Si₃C₂Ge [Pmm2], +1.6% biaxial strain parallel to (010) by PBEsol (remark: doubtful: the k-mesh, or the interpolation on it, may be too coarse) → distance from germanium to the furthest atom in its first coordination sphere 2.401 Å, out-of-plane strain ε⊥ for the (010) orientation -1.140 %